MgPdAu6 (Fmmm) was studied in r²SCAN, where its V/N equals 17.1 Å3/atom.
Within PET-MAD-S 1.6 (machine-learned potential), HgP2 (P43212) is found to have a V/N of 23.3 Å3/atom.
MgZn$_4$SeTe$_4$ (Cm) was studied in SevenNet-l3i5 (machine-learned potential), where its V/N equals 29.3 Å3/atom.
Within GGA-PBEsol, Ta$_8$B$_3$P (P422) is found to have a V/N of 13.8 Å3/atom.